DFT results

Compound & Case & Theory & Remark & Result \\
\hline
reaction Zn(C2H5)(hfac)* → Zn(hfac)* + C2H5* on Ir(111) & hfac: hexafluoroacetylacetonate & harmonic transition-state theory on r²SCAN+rVV10//rev-vdW-DF2 & the same calculation in rev-vdW-DF2 missed its lab check on barriers & log10 of the forward rate coefficient in s⁻¹ at 200 °C 10.9; log10 of the forward rate coefficient in s⁻¹ at 300 °C 11.2; log10 of the forward rate coefficient in s⁻¹ at 400 °C 11.4; log10 of the reverse rate constant in s⁻¹ at 300 °C, per site at unit coverages 9.1; log10 of the reactive sticking coefficient at 300 °C 0.0 \\
reaction Me-amd* → CH3NC(CH3)NCH2* + H* on Ru(0001) & Me-amd: N,N'-dimethylacetamidinate & harmonic transition-state theory on optB88-vdW//rev-vdW-DF2 & the same calculation in rev-vdW-DF2 missed its lab check on barriers & log10 of the forward rate coefficient in s⁻¹ at 200 °C 9.0; log10 of the forward rate coefficient in s⁻¹ at 300 °C 9.8; log10 of the forward rate coefficient in s⁻¹ at 400 °C 10.4; log10 of the reverse rate constant in s⁻¹ at 300 °C, per site at unit coverages 5.8 \\
I transfer from adsorbed SiClI2 to the Mo/Si-terminated tetragonal MoSi2(110) surface to give SiClI* and I* & - & harmonic transition-state theory on RPBE//rev-vdW-DF2 & further bonds break past the saddle & log10 of the forward rate coefficient in s⁻¹ at 200 °C 11.1; log10 of the forward rate coefficient in s⁻¹ at 300 °C 11.3; log10 of the forward rate coefficient in s⁻¹ at 400 °C 11.5; log10 of the reverse rate constant in s⁻¹ at 300 °C, per site at unit coverages 12.1 \\
reaction Mo(N(CH3)2)3* → Mo(N(CH3)2)2* + N(CH3)2* on Mo(110) & - & harmonic transition-state theory on rev-vdW-DF2 & this method missed its lab check on barriers & log10 of the forward rate coefficient in s⁻¹ at 200 °C 7.4; log10 of the forward rate coefficient in s⁻¹ at 300 °C 8.4; log10 of the forward rate coefficient in s⁻¹ at 400 °C 9.0; log10 of the reverse rate constant in s⁻¹ at 300 °C, per site at unit coverages 1.1 \\
CH3CCHC* → CH2CCHC* + H* on the Al-terminated θ-CuAl2(001) surface & - & harmonic transition-state theory on rev-vdW-DF2 & this method missed its lab check on barriers; the surface itself rearranges & log10 of the forward rate coefficient in s⁻¹ at 200 °C 3.1; log10 of the forward rate coefficient in s⁻¹ at 300 °C 4.7; log10 of the forward rate coefficient in s⁻¹ at 400 °C 5.8; log10 of the reverse rate constant in s⁻¹ at 300 °C, per site at unit coverages 8.8 \\
the reaction CH2CHC* → CHCHC* + H* on Rh(211) & - & harmonic transition-state theory on r²SCAN+rVV10//rev-vdW-DF2 & the same calculation in rev-vdW-DF2 missed its lab check on barriers; the slab's lower magnetic state isn't used & log10 of the forward rate coefficient in s⁻¹ at 200 °C 10.7; log10 of the forward rate coefficient in s⁻¹ at 300 °C 11.1; log10 of the forward rate coefficient in s⁻¹ at 400 °C 11.4; log10 of the reverse rate constant in s⁻¹ at 300 °C, per site at unit coverages 7.2 \\
elementary step AlH2F* → AlHF* + H* at the Al/Ir-terminated (110) surface of IrAl & - & harmonic transition-state theory on optB88-vdW//rev-vdW-DF2 & the same calculation in rev-vdW-DF2 missed its lab check on barriers; a bond is so stretched that an adsorbate may be little more than its pieces & log10 of the forward rate coefficient in s⁻¹ at 200 °C 12.7; log10 of the forward rate coefficient in s⁻¹ at 300 °C 12.9; log10 of the forward rate coefficient in s⁻¹ at 400 °C 13.0; log10 of the reverse rate constant in s⁻¹ at 300 °C, per site at unit coverages 9.9 \\
CH2NC(CH3)NC(ads) → CH3CNCH2(ads) + CN(ads) on δ-Ni2Si(100) with Ni termination, axes b < a < c & - & harmonic transition-state theory on optB88-vdW//rev-vdW-DF2 & the same calculation in rev-vdW-DF2 missed its lab check on barriers & log10 of the forward rate coefficient in s⁻¹ at 200 °C 6.6; log10 of the forward rate coefficient in s⁻¹ at 300 °C 7.8; log10 of the forward rate coefficient in s⁻¹ at 400 °C 8.6; log10 of the reverse rate constant in s⁻¹ at 300 °C, per site at unit coverages 3.0 \\